Simulation summary

Crystal & Space group & Case & Functional & Remark & Result \\
\hline
Mn$_{8}$Co (110) surface & I4/mmm, tetragonal & 10.4-Å-thick slab & PBEsol & doubtful & spin polarization ratio near the Fermi energy -6.50 %; maximum spin magnetic moment on a single atom 2.773 μ_B \\
Cd$_{2}$Ir$_{2}$Al$_{3}$Sn & Cm, monoclinic & - & r2SCAN & - & ΔH$_{f}$ -0.40 eV per atom \\
TiNbWAl & F-43m & neutral Ti-on-W antisite, 32-atom cell & HISS & - & density of electronic states g(E) within roughly 0.4 eV on either side of the Fermi level 0.378 states/eV per atom \\
WPdNi$_{2}$Ge$_{2}$ & P4mm, tetragonal & neutral B in an interstitial position, 24-atom supercell, referenced to the pure elements & optB86b-vdW & doubtful: it includes the strain energy of another functional's geometry & formation energy 1.05 eV \\
PbTe$_{2}$ & Pa-3, cubic & - & HSEsol & - & theoretical VBM–CBM gap 0.67 eV \\
wolframite-type GaTaO$_{4}$ (010) surface & P2/c, monoclinic & 11.2-Å-thick slab & HISS+SOC & - & IP 9.41 eV \\
Li$_{2}$PdTeO$_{6}$ & R3, rhombohedral & neutral Te self-interstitial, calculated in a cell of 40 atoms & r2SCAN & - & largest displacement magnitude among host-lattice atoms 1.878 angstrom \\
RuPdGa$_{2}$ & - & (110)-oriented film, ~9 Å thick, outermost Ga replaced by Sn & WC & - & theoretical VBM–CBM gap 0.00 eV \\